According to DD-PBE0 on HSE06 geometries, nitrogen-site antimony in beta-trisilicon tetranitride (space group P6$_3$/m) (charge -1, spin 1/2, on the N site with 3 Si at a mean 1.74 Å, about Cs symmetry, nucleus: N with 3 Si at 1.71 to 1.73 Å, 4.51 Å from the atom with the most spin, mean of 2 alike) (remark: this charge is never the stable one) has an a$_{iso}$(¹⁴N) of 4.87 MHz, an axial part b of the ¹⁴N hyperfine interaction (A∥ = a$_{iso}$ + 2b) of 0.32 MHz, a ¹⁴N NQCC of -2.09 MHz and a local spin population from Voronoi analysis of 0.007 electrons.